Simulation summary

gallium phosphide, Mg<sub>Ga</sub>-Vac<sub>P</sub> complex, charge +1, spin 1/2, about C3v symmetry, nucleus: P with 4 Ga at 2.32 to 2.39 Å, 2.32 Å from the atom with the most spin, mean of 3 alike by DD-PBE0 on HSE06 geometries (remark: this charge is never the stable one) → Voronoi spin population of the atom 0.018 electrons
S substituting for Ir at the coincidence interface of IrAl(110) with Ta-terminated WC-type TaN(0001), one solute atom per 1.14 nm², matched at 9:16 surface cells, rotated by 5.9°, TaN strained by -0.4% and -4.2% by DFT-PBEsol (remark: the same calculation in r2SCAN missed its lab check; an idealized interface, with no sites tried inside the TaN; the conductor would break within itself first) → change in ideal work of separation per segregant atom, Rice-Wang thermodynamic model, segregant on the IrAl fracture surface (negative if embrittling) -1.27 eV
conversion of cyclo[C(CH<sub>3</sub>)(SiH<sub>2</sub>)CHCHCHCH]* to cyclo[C(CH<sub>3</sub>)(SiH)CHCHCHCH]* plus H* on the (210)-oriented, Si-terminated HfSi slab (axes b < c < a) by r2SCAN+rVV10//rev-vdW-DF2 (remark: not checked against measurements) → reaction energy at infinite separation of the adsorbed species 0.02 eV
AlHCl<sub>2</sub>(a) → AlHCl(a) + Cl(a) on the Al-terminated (100) face of NiAl by harmonic transition-state theory on r2SCAN+rVV10//rev-vdW-DF2 (remark: the same calculation in rev-vdW-DF2 missed its lab check on barriers) → log₁₀ of the forward rate constant k<sub>f</sub> (s⁻¹) at 200 °C 10.5, log₁₀ of the forward rate constant k<sub>f</sub> (s⁻¹) at 300 °C 10.9, log₁₀ of the forward rate constant k<sub>f</sub> (s⁻¹) at 400 °C 11.2, log10 of the site-normalized backward rate constant in s⁻¹ at unit coverages, 300 °C 7.4, log10 of the fraction of gas-phase collisions with the surface that lead to reaction at 300 °C 0.0